Computed values

At the TM level, the neutral point defect Si_Ba in EuGe2-type barium disilicide (Si-rich environment, 27 atoms per supercell) (remark: doubtful: it includes the strain energy of another functional's geometry) shows an energy of formation of 1.9 eV.
According to PET-OMat-S (machine-learned potential), the neutral point defect Zr_Hf in monoclinic Fe4Ge4Hf2Zr (C2/m, no. 12) (33-atom simulation cell, with respect to the elemental phases) has an energy of formation of -0.2 eV.